Calculated properties

## Ta<sub>2</sub>WMn, film with its surfaces parallel to the (100) planes, parent-cubic {110} orientation, thickness of about 9 Å, with replacement of the outermost manganese by rhenium
HSE12s+SOC results
computed band gap: 0.00 eV

## Pb<sub>3</sub>Sn<sub>3</sub>Se<sub>2</sub>Te<sub>4</sub> [P-1], neutral Sn self-interstitial (Sn<sub>i</sub>), 36 atoms/cell
r2SCAN meta-GGA results
computed gap between filled and empty levels: 0.192 eV